Simulation summary

MoW2Nb in P4mm, No. 99 by DFT (PBEsol) => average volume per atom 16.0 Å3/atom